Calculated properties

At the r2SCAN level, Pt1 Rh1 Ta1 (Pnma, No. 62) shows a mass density of 17.01 g/cm3, a signed distance to the hull of all other phases (positive above) of 73 meV atom⁻¹, an atomisation energy per atom of 7.01 eV per atom and a total density of states (TDOS) at EF of 0.58 per eV per atom. At the r2SCAN level, MgIr2PtGaGe (Pnma) shows a mass density of 13.40 g/cm3, an atomisation energy per atom of 5.16 eV per atom and a total density of states (TDOS) at EF of 0.266 per eV per atom.